First-principles data

With WC, we obtain for a neutral boron-site vacancy (site 3 of 4) in AsB₃P₂ in Pmm2, No. 25 (supercell size: 24 atoms, reference: pure elements) (remark: doubtful: it includes the strain energy of another functional's geometry) a defect formation energy of 2.88 eV.